crystal & symmetry & system & functional & result \\
\hline
beta-tellurium trioxide & - & substitutional Rh impurity at the Te site, 1 in 8 & r2SCAN+SOC & net spin moment of the cell 2.985 μB; largest spin moment on one atom 1.219 μB; largest orbital moment on one atom, in size 0.008 μB \\
monoclinic Mg5Ga2 (pentamagnesium digallide) & C2/c & (001) face, 11.3 Å film & GGA-PBEsol & density of states within about 0.2 eV of the Fermi level 0.410 states/eV per atom \\
trigonal La1 Mg1 Zn1 & P31m & - & optB88-vdW & density of states within about 0.4 eV of the Fermi level 0.867 states/eV per atom \\
monoclinic Cu5 Ni6 Ta1 & P2/m & neutral Cu antisite on the Ni site (next to 7 Cu, 4 Ni and 1 Ta), 24-atom cell & r²SCAN & density of states within about 0.4 eV of the Fermi level 0.541 states/eV per atom \\